DFT results

According to phonons alone in r2SCAN, at 300 K, Ni₃CuSi₄ (#6) has an electron MFP at 300 K from r²SCAN of 10.5 nm.